DFT results

compound  symmetry  method  remark  top zone-centre optical mode [cm-1]
lead zirconate titanate 50/50  I4mm, no. 107  DFT (LDA)  without LO-TO splitting  822